First-principles data

Within r2SCAN+D4, AgMo6Te6 in C2/m is found to have an interlayer slip barrier per unit area of 2.16 meV/Å^2 and a sliding energy barrier (higher value if there are two interlayer gaps) of 2.16 meV/Å^2.
Within PBEsol, at the ground state's structure, Cs3Y2I9 in C2/c is found to have an estimated E_C − E_5d(Ce³⁺) of 0.65 eV.
SrPd7ClF15 in R3 was studied in r2SCAN0, where its maximum local moment m_max equals 1.53 μ_B, its magnetisation μ_0M equals 0.07 T and its magnetic energy difference ΔE = E_other − E_FM (lowest-energy other order) equals -30 meV per magnetic atom.
Within r2SCAN+rVV10, Ca7AgCu6O12Cl4 in P1 is found to have a bulk modulus B of 86 GPa.